First-principles data

formula, symmetry, system, functional, remark, result
tetragonal barium tungstate, -, "point defect Ru_W, 25% Ru-doped", HISS, -, calculated largest gap near E_F 3.425 eV; calculated gap between the highest occupied and lowest unoccupied levels 3.425 eV; total spin moment per cell 2 μB; maximum local spin moment 1.003 μB
intermetallic BaAg, -, "(010)-oriented film, about 10 Å thick, with cadmium in place of the outermost silver", PBEsol, -, electron work function 2.75 eV
vanadium tin selenide VSn₂Se₆, "R3̄, rhombohedral", "two-dimensional crystal, 2-layer stack", r2SCAN+rVV10, doubtful, electron work function 5.89 eV
intermetallic Au₂Cu, "Pnma, orthorhombic", "(001)-oriented surface, 8.3 Å thin film", WC, -, density of states N(E) averaged over approximately E_F ± 0.2 eV 0.327 states/eV per atom
intermetallic Ta₃Mo₄, "R3̄m, rhombohedral", "(0001)-oriented surface, 13.0 Å thin film", HISS, -, density of states N(E) averaged over approximately E_F ± 0.2 eV 0.566 states/eV per atom
intermetallic MgAg₂Ga₅, "Pbam, orthorhombic", "point defect Si_Ga (site 2 of 3), substituted fraction x = 1/20", r2SCAN, -, density of states N(E) averaged over approximately E_F ± 0.4 eV 0.297 states/eV per atom
intermetallic Ti₄Ga₅Sn, "P4/m, tetragonal", -, MACE-MPA-0 (machine-learned potential), -, modulus of rigidity (Hill average) 56.90 GPa; E_Hill 143.4 GPa; elastic constant C11 163.1 GPa; elastic constant C12 49.99 GPa; elastic constant C13 76.01 GPa; elastic constant C33 171.1 GPa
intermetallic ZrIr₂In, "I4/mmm, tetragonal", "(100)-oriented surface, 6.4 Å thin film", r2SCAN, -, surface energy per unit area 2.06 J/m2
lanthanum vanadium nickel phosphide LaVNiP₂, "I4̄m2, tetragonal", "(100)-oriented surface, 7.6 Å thin film", vdW-DF, -, calculated VBM–CBM gap 0.00 eV
intermetallic NbRuCu, "I4mm, tetragonal", "(110)-oriented surface, 4.6 Å thin film", r2SCAN+D3(BJ)-ATM, -, surface energy per unit area 2.35 J/m2
vanadium tin sulfide VSnS₄, "Imma, orthorhombic", "(110)-oriented surface, 7.4 Å thin film", HSE06, doubtful: it includes the strain energy of another functional's geometry, surface energy per unit area 0.25 J/m2
HfPd3, Pm-3m, "neutral Pd vacancy, 32-atom cell, Hf-rich", PBEsol, -, energy of formation 1.36 eV
intermetallic Ca₄Cd₃Ag, "Im3̄m, cubic", -, r2SCAN, -, average volume per atom 27.1 A^3/atom
Mo2Ir3B5, Imm2, "neutral Ir vacancy (4-fold site), 50-atom cell", r2SCAN, -, density of states N(E) averaged over approximately E_F ± 0.4 eV 0.341 states/eV per atom
intermetallic MnNi₃Ga, -, "(110)-oriented film, roughly 8 angstroms thick, using the ordered phase's crystallographic axes, outermost nickel atoms replaced by platinum", HISS, "doubtful: the cells may differ in a second way, such as a distortion that only some of them made, so their differences needn't come from the stated change", density of states N(E) averaged over approximately E_F ± 0.2 eV 0.281 states/eV per atom; electron spin polarization in an energy window around E_F -6.77 %; maximum local spin moment 4.347 μB
scandium zirconium tin carbide ScZrSnC, "P6₃mc, hexagonal", "(101̄0)-oriented surface, 11.6 Å thin film", PBEsol, -, electron work function 3.32 eV